Simulation summary

YAG (YAG) [Ia-3d], Ag-on-Y substitution (Ag_Y) | DD-RSH-CAM (remark: a further charge may be stable) | lowest stable charge -2 e
Mg3CdTe4 [P-43m], C interstitial defect (C_i), alloy with an ordered atomic arrangement | DFT-HSE06 (remark: a lower state may be missing; this method missed its lab check) | lowest stable charge -2 e
zircon-type ZrSiO4, Ag-on-Si substitution (Ag_Si) | DFT-HSE06 (remark: a further charge may be stable) | lowest stable charge -3 e
aluminum antimonide (AlSb), Rh-on-Al substitution (Rh_Al) | r²SCAN+rVV10 with HSE06 band edges | lowest stable charge -2 e
aluminum nitride (AlN), Cl interstitial defect (Cl_i) | DFT-HSE06 (remark: a lower state may be missing; a further charge may be stable; this method missed its lab check) | lowest stable charge -1 e
Ga7AlAs8 [F-43m], C interstitial defect (C_i), alloy with an ordered atomic arrangement | DD-RSH-CAM (remark: a lower state may be missing; a charge may not be stable; this method missed its lab check) | lowest stable charge -2 e
GaAl3P4 [P-43m], Pt-on-Al substitution (Pt_Al), alloy with an ordered atomic arrangement | DFT-HSE06 | lowest stable charge -2 e
galena (lead sulfide) [Fm-3m], Ru-on-Pb substitution (Ru_Pb) | r²SCAN+rVV10 with HSE06 band edges (remark: this method missed its lab check) | lowest stable charge 0.00 e
HZO (HfZrO4) [P21], Pd-on-Hf substitution (Pd_Hf), alloy with an ordered atomic arrangement | DD-RSH-CAM | lowest stable charge -4 e
GaAlSb2 [P-4m2], Mo-on-Ga substitution (Mo_Ga), alloy with an ordered atomic arrangement | r²SCAN+rVV10 with HSE06 band edges (remark: a further charge may be stable; a charge may not be stable) | lowest stable charge -1 e
Aurivillius-phase strontium bismuth tantalate [Cmc21], La-on-Bi substitution (La_Bi) | DFT-HSE06 (remark: a further charge may be stable) | lowest stable charge 0.00 e
MgAl2O4 spinel [Fd-3m], interstitial Pd | r²SCAN with HSE06 band edges (remark: a further charge may be stable; a lower state may be missing) | lowest stable charge -2 e
gallium antimonide (GaSb), Pt-on-Ga substitution (Pt_Ga) | DFT-HSE06 (remark: a charge may not be stable; a further charge may be stable) | lowest stable charge -2 e